Calculated properties

PBE0@PBE predicts that Si₃GeO₈ (Pmmm, no. 47) (+1.5% strain along the [100] axis, no transverse cell relaxation) has a theoretical minimum vertical band gap of 6.581 eV.